According to DFT-HSE06, Li_Be–H_i in wurtzite beryllium oxide (in its lowest form at each charge) (remark: not checked against measurements) has a change in formation energy at a hydrostatic volume change of -1.5% (charge 0) of 148 meV, a change in formation energy at a hydrostatic volume change of +1.5% (charge 0) of -149 meV, a change in formation energy at -2% biaxial strain in the (001) plane (charge 0) of 366 meV, a change in formation energy at +2% biaxial strain in the (001) plane (charge 0) of -362 meV, a change in formation energy at -1% strain under uniaxial stress along [100] in the most favourable orientation (charge 0) of 65 meV and a change in formation energy at +1% strain under uniaxial stress along [100] in the most favourable orientation (charge 0) of -74 meV.
At the r2SCAN on r2SCAN+rVV10 geometries level, a C atom (bonded to 3 H and Al, and to Ni of the surface) of intact adsorbed AlMe2(OiPr) on bare, unpassivated NiSi(010) (space group No. 62, Pnma setting, b shortest) (coverage 0.44 per nm²) (remark: the thin slab distorts; the surface is metastable, as it has a lower form; at best metastable, as a reacted form is lower) shows a Bader charge of C (ground state) of -0.75 e, a Bader charge of C (with the core hole, counting its charge) of -1.39 e and an adsorbate's gain of Bader electrons with the core hole (which overstates the charge transfer) of 0.41.
According to DFT-r2SCAN, an O atom (bonded to 1 In and 2 Ga; 2.77 Å from the defect) at an O vacancy with one H 2.1 Å away (charge -1; as H on metal; the missing O was bonded to 1 In and 2 Ga; the metals nearest to the vacant site are Ga at 1.4 Å, In at 1.7 Å, Ga at 2.5 Å, Ga at 3.4 Å and Ga at 3.4 Å) in In-Ga-O in the amorphous phase (In:Ga at. ratio 1:1) (remark: not checked against measurements; a learned potential made the glass; the structure isn't a minimum in HSE06; metals trap two of the electrons, and in HSE06 such forms are almost never as stable as charge +1; without the cell's charged background, about 0.2 eV higher per unit of positive charge; with the core hole its sign may differ) has an initial-state O 1s binding-energy shift (relative to its element's mean in the defect-free film) of -0.10 eV and an initial-state O 1s binding-energy shift (relative to the same atom without the defect) of -0.24 eV.
At the DFT-r2SCAN level, a Zn atom (with a share of the trapped electrons; neighbours O at 1.97, 2.11 and 2.30 Å; nearest metal Ga at 2.44 Å; 2.33 Å from the defect) at interstitial H (charge -1; as a hydroxyl; nearest metals Zn at 2.2 Å, Zn at 2.3 Å, Ga at 2.4 Å, Ga at 2.5 Å and Zn at 2.6 Å) in Ga-Zn-O in the amorphous phase (Ga:Zn at. ratio 1:1) (remark: not checked against measurements; a learned potential made the glass; metals trap two of the electrons; includes a lasting rearrangement of the glass; without the cell's charged background, about 0.2 eV higher per unit of positive charge; with the core hole its sign may differ) shows an initial-state Zn 1s binding-energy shift (relative to its element's mean in the defect-free film) of 1.07 eV and an initial-state Zn 1s binding-energy shift (relative to the same atom without the defect) of 0.96 eV.